Calculated properties

Calculations on a two-dimensional (2D) nanosheet of Ge2NCl (Pmn21, No. 31) (1 monolayer) with rev-vdW-DF2 yield a formation energy of -0.22 eV/atom.
Calculations on In2GaScO6 (R3, No. 146) with MACE-MPA-0 (machine-learned potential) yield an elastic tensor component C44 of 63.58 GPa, a Γ-point frequency of the computational cell's topmost phonon branch of 597.8 1/cm, a ν (Hill average) of 0.315, a longitudinal sound velocity vl (polycrystalline) of 6.411 km/s, an aggregate shear-wave velocity VS of 3.333 km/s and a Debye temperature from elastic wave velocities of 484.0 K.
Calculations on a neutral Cd vacancy in CdO (F-43m) (32-atom cell) with r²SCAN yield an average outward movement of the atoms coordinating the defect site of 0.232 Å and a largest displacement of a host atom of 0.232 Å.
Experimentally, CdS (wurtzite, P63mc) has a bulk modulus of 62 GPa (298 K). With PBEsol, we obtain for zinc-blende CdS (F-43m) a B0 of 62 GPa.
Calculations on neutral antisite vanadium on the molybdenum sublattice (site 2 of 2) in VMo2WS8 (Pmm2, No. 25) (simulation box of 24 atoms) with LDA (remark: doubtful) yield an electronic DOS in a window of about ±0.4 eV centered on the Fermi energy of 0.363 states/eV per atom.
Calculations on CuPtHf2(110) surface (P4/mmm, No. 123) (d_slab = 4.7 Å) with r²SCAN yield an electronic DOS in a window of about ±0.2 eV centered on the Fermi energy of 1.119 states/eV per atom.
Calculations on the (101) surface of khatyrkite (CuAl2) (d_slab = 5.7 Å) with PBE+D4 yield a WF of 4.46 eV.
Calculations on Sb substituting for Ge (site 2 of 2) in 4H-Ge (P63/mmc) (1 in 32) with PBE (remark: doubtful) yield a substitutional energy of 0.47 eV.